DFT results

Calculations on Mn at the coincidence interface of Mo(110) with two sheets of graphene (lowest-energy site, 1 solute per 1.12 nm², 16:22 surface-cell match, 6.2° rotation, graphene strained -0.1% and -2.6%) with r2SCAN+rVV10 (remark: an idealized interface, with no sites tried inside the graphene) yield a shortest Mn-Mo distance from the solute of 2.69 angstrom, a shortest Mn-C distance from the solute of 3.05 angstrom, a Bader charge of solute Mn of 0.34 e, a Hirshfeld magnetic moment on the Mn solute atom of 3.74 μB and a Voronoi volume of the Mn solute of 16.9 Å^3.